Calculated properties

compound  space group  system  theory  remark  result  measured
Sr(OH)I  Pnma  (100) surface  DFT (r2SCAN)  -  surface energy 0.28 J m-2  -
Ba₂Sb₂O₅  P2₁/m, no. 11  -  hybrid DFT (HSE06)  -  calculated lowest direct bandgap 3.40 eV; calculated fundamental gap including spin–orbit effects 3.40 eV; mass per unit volume 5.21 g/cm³; energy relative to competing phases -44 meV atom⁻¹  -
Mn3TeO8  P1  -  r2SCAN+U  the magnetic order is undecided  maximum local moment m_max 3.32 μB; Js 0.00 T; energy gain of the FM state over the most stable alternative spin configuration -1 meV per magnetic atom  -
barium lanthanum silver selenide Ba₂LaAg₅Se₆  C2/m, no. 12  (100) slab  r2SCAN+rVV10  -  surface energy 0.66 J m-2  -
cesium rubidium yttrium fluoride Cs₂RbYF₆  Fm3̄m, no. 225  -  DFT (r2SCAN)  -  electronic contribution to the dielectric constant from r2SCAN 2.12  -
cesium mercury manganese chloride Cs₃Hg₂MnCl₉  P3̄m1, no. 164  -  HSE06+D3  -  calculated fundamental gap including spin–orbit effects 1.15 eV; mass per unit volume 4.62 g/cm³  -
KCu2VS4  Ama2  -  DFT (r2SCAN)  -  shear elastic modulus 12 GPa; tensile modulus 32 GPa  -
Mg2Pt3Si  R-3m  -  DFT (r2SCAN)  -  net magnetic moment μ 0.00 μB per atom  -
double perovskite LiLa₂SbO₆  -  -  DFT (r2SCAN)  -  K0 98 GPa  -
hafnium gallium carbide Hf₄GaC₃  P6₃/mmc, no. 194  -  DFT (r2SCAN)  -  cell volume per atom 14.4 Å³/atom  -
BiNi2Te2  P63/mmc  -  optB86b-vdW  -  mass per unit volume 8.88 g/cm³; energy relative to competing phases 4 meV atom⁻¹; total DOS at the Fermi energy 0.60 per eV per atom  -
WTeO₆  P2₁/c, no. 14  -  r2SCAN+rVV10  -  K0 90 GPa  -
barium tantalum oxide Ba₂Ta₈O₁₁  I4/mmm, no. 139  Heᵢ  DFT (r2SCAN)  -  binding energy (BE) of one additional He atom -1.42 eV; effective volume of one added helium atom 3.8 Å³; change in total magnetization of the cell upon insertion of one He atom 0.00 μB  -
nickel vanadium oxide Ni₂V₄O₉  Cc, no. 9  -  r2SCAN+U  the magnetic order is undecided  net magnetic moment μ 0.13 μB per atom  -
aluminum boride AlB₂  P6/mmm, no. 191  -  r2SCAN+rVV10  -  cell volume per atom 8.4 Å³/atom  -
iron niobium telluride FeNbTe₃  P2₁/m, no. 11  -  r2SCAN+rVV10  -  net magnetic moment μ 0.00 μB per atom  -
strontium platinum arsenide Sr₂PtAs₂  C2/m, no. 12  -  DFT (r2SCAN)  -  mass per unit volume 6.68 g/cm³; energy relative to competing phases 46 meV atom⁻¹; cohesive energy 4.17 eV/atom; total DOS at the Fermi energy 0.34 per eV per atom  -
CaBi2Te4  R-3m  -  the study of doping limits (r2SCAN+rVV10, against HSE06's band edges)  -  p-type dopability limit above the valence band edge 0.52 eV  -
Ca-Pt-Al compound Ca₃Pt₂Al  Fd3̄m, no. 227  -  DFT (r2SCAN)  -  maximum local moment m_max 0.05 μB; Js 0.04 T; absolute DOS spin polarization at EF 5 %  -
CdAlSbS  R3m  -  hybrid DFT (HSE06)  -  calculated energy gap 1.02 eV  -
FeGeSi₃₀  P1, no. 1  Mgᵢ  the study of a defect (r2SCAN, against HSE06's band edges)  -  defect formation energy at mid-gap under the most favorable growth conditions 1.16 eV; ΔEf of the interstitial (EF at mid-gap, μ of the pure element) 0.63 eV  -
Tb-Ag-Ga compound TbAgGa₂  Pnma, no. 62  -  r2SCAN+rVV10  4f moments left out  net magnetic moment μ 0.00 μB per atom  -
Cu₂ZnGeSeS₃  Cm, no. 8  (010) slab  DFT (r2SCAN)  -  surface energy 0.55 J m-2  -
thallium manganese oxide Tl₃MnO₄  P6₃, no. 173  -  r2SCAN+U  -  maximum local moment m_max 1.56 μB; Js 0.14 T; energy gain of the FM state over the most stable alternative spin configuration 1 meV per magnetic atom  -
Ti-Ta compound Ti₅Ta  P6̄2m, no. 189  -  DFT (r2SCAN)  -  mass per unit volume 6.65 g/cm³; energy relative to competing phases 73 meV atom⁻¹; cohesive energy 5.16 eV/atom; total DOS at the Fermi energy 1.36 per eV per atom  -
Ni16Ti7MoO32  P-43m  -  hybrid DFT (HSE06)  -  calculated energy gap 2.59 eV  -
calcium mercury cadmium oxide Ca₁₄HgCdO₁₆  P4/mmm, no. 123  -  the study of doping limits (r2SCAN, against HSE06's band edges)  -  depth of the n-type pinning level below the bottom of the conduction band 0.85 eV; p-type dopability limit above the valence band edge -0.11 eV  -
Sr-Sn-Bi compound Sr₅Sn₂Bi  I4/mcm, no. 140  (102) slab  DFT-PBEsol  -  surface energy 0.61 J m-2  -
nickel silicide Ni₃Si  I4̄, no. 82  -  DFT (r2SCAN)  -  mass per unit volume 7.79 g/cm³; energy relative to competing phases 80 meV atom⁻¹; cohesive energy 5.01 eV/atom; total DOS at the Fermi energy 0.62 per eV per atom  Ni3Si (Pm-3m): density = 7.87 g/cm³
Ba-Pd-Sn compound BaPd₃Sn  I4mm, no. 107  -  r2SCAN+rVV10  -  K0 86 GPa  -
ScW24Mo7  Fm-3m  dilute Sc solute  DFT (r2SCAN)  with the Sc on W  dopant heat of solution ΔH_sol 0.07 eV; dissolution energy per dopant atom at saturation 0.07 eV; volume change per dopant atom 2.2 Å³; binding energy of the impurity-vacancy pair 0.10 eV  -
titanium tantalum aluminum carbide Ti₃TaAl₂C₂  P3m1, no. 156  -  r2SCAN+rVV10  -  K0 165 GPa  -